- C dangling bond (backed by three Si) near the interface of nitrided SiO2 on 4H-SiC(11-20), 0.7 Å into the 4H-SiC from interface 2, total charge 0, reaction: C• + H2 → C-H + H: r²SCAN+rVV10 (remark: one path at one site in one model; the same calculation in HSE06 missed its lab check) activation energy of the forward reaction 0.58 eV, reverse reaction barrier 0.43 eV, energy change of the reaction (products minus reactants) 0.15 eV
- regular network Ga-O bond near the interface of a-InGa3Zn2O8 with an a-Al2O3 overlayer, 0.9 Å into the amorphous InGa3Zn2O8 from interface 2, total charge 0, reaction: Ga-O + H2 → Ga-H + H-O: HISS (remark: one path at one site in one model; not checked against measurements) activation energy of the forward reaction 1.05 eV, reverse reaction barrier 0.44 eV, energy change of the reaction (products minus reactants) 0.61 eV
- dangling bond on a silicon atom with two Si and one O nearest neighbors, in the vicinity of the SiO2/Si(001) interface, 1.2 Å into the Si from interface 1, total charge 0, reaction: Si• + NH3 → Si-NH2 + H: r²SCAN+rVV10 (remark: one path at one site in one model; the released atom ends up bonded, not free; an end point may not be fully relaxed; more than one step, with one saddle converged; not checked against measurements) activation energy of the forward reaction 0.37 eV
- near-interface Si dangling bond with one Ge and two Si back-bonds under HfO2/SiO2 on Si-strained Si0.75Ge0.25(001), 0.4 Å into the Si0.75Ge0.25 from interface 1, the upper (001) face of Si0.75Ge0.25 against SiO2, total charge 0, reaction: Si-H → bare Si + H in a nearby bond: RPBE (remark: one path at one site in one model; the same calculation in HSE06 missed its lab check) activation energy of the forward reaction 2.28 eV
- an O vacancy near the interface of amorphous SiO2 on amorphous InGaZnO4, 5.5 Å into the amorphous SiO2 from interface 1, total charge +1, reaction: among the atoms of Si-H-Si, a step that breaks O-Si and Si-H and forms In-O, O-H and Si-Si: HSE06 (remark: one path at one site in one model; a more direct path may be much lower; not checked against measurements) activation energy of the forward reaction 5.19 eV, reverse reaction barrier 3.71 eV
- regular Si-O bond near the interface of Si4O5N2 on Si(001), 0.7 Å into the Si from interface 1, total charge 0, reaction: Si-O + HF → Si-F + H-O: r²SCAN (remark: one path at one site in one model; not checked against measurements) activation energy of the forward reaction 0.41 eV, reverse reaction barrier 1.43 eV, energy change of the reaction (products minus reactants) -1.01 eV
- SiO2 layer on Si0.75Ge0.25(110) strained to match silicon in-plane, Si dangling bond (backed by three Si, a centre of the Pb family) near the interface, 0.9 Å into the Si0.75Ge0.25 from interface 1, total charge 0, reaction: Si• + H2 → Si-H + H: r²SCAN (remark: one path at one site in one model; the released atom ends up bonded, not free; the reactants have a lower arrangement; the same calculation in HSE06 missed its lab check) activation energy of the forward reaction 0.82 eV
- a Si dangling bond (backed by two Si and one O) near the interface of HfSiO4 on Si(001), 0.6 Å into the Si from interface 2, the lower (001) face of Si against HfSiO4, total charge +1, reaction: Si-H + H on an anion → bare Si + H2: HSE06 (remark: one path at one site in one model; the reactants have a lower arrangement; this method missed its lab check) activation energy of the forward reaction 0.78 eV, energy change of the reaction (products minus reactants) 0.67 eV
- near-interface Ga dangling bond backed by three N, SiO2 on the polar faces of Al0.25Ga0.75N, 0.6 Å into the Al0.25Ga0.75N from interface 1, the metal face, (0001), of Al0.25Ga0.75N against SiO2, total charge 0, reaction: Ga• + H2 → Ga-H + H: HISS (remark: one path at one site in one model; the H2 is bound to the site; the released atom ends up bonded, not free; not checked against measurements) activation energy of the forward reaction 1.38 eV, reverse reaction barrier 1.29 eV, energy change of the reaction (products minus reactants) 0.09 eV
- regular network Al-O bond near the interface of a-InGaZn4O7 with an a-Al2O3 overlayer, 1.3 Å into the amorphous Al2O3 from interface 2, total charge 0, reaction: among the atoms of Al-O + HF, a step that breaks Ga-O, In-O, Zn-F, Zn-O, O-Al, O-H, Al-O and Al-O and forms In-O, Zn-O, O-Al, O-H, O-Al, Al-O, Al-F and Al-F: HSE06 (remark: one path at one site in one model; a more direct path may be much lower; more than one step, with one saddle converged; not checked against measurements) activation energy of the forward reaction 1.68 eV, reverse reaction barrier 1.28 eV
- near-interfacial V_O in an amorphous HfO2/In2O3 bilayer, both layers amorphous, 2.0 Å into the amorphous HfO2 from interface 1, total charge +1, reaction: H in the O vacancy → the vacancy + H on a nearby anion: r²SCAN (remark: one path at one site in one model; not checked against measurements) activation energy of the forward reaction 1.54 eV
- (Si2Ga)≡N• dangling bond near the Si3N4/polar GaN interfaces, 1.3 Å into the amorphous Si3N4 from interface 1, the Ga face, (0001), of GaN against Si3N4, total charge 0, reaction: N-H + H′2 → N-H′ + HH′: r²SCAN+rVV10 (remark: one path at one site in one model; an end point may not be fully relaxed; more than one step, with one saddle converged; not checked against measurements) activation energy of the forward reaction 1.17 eV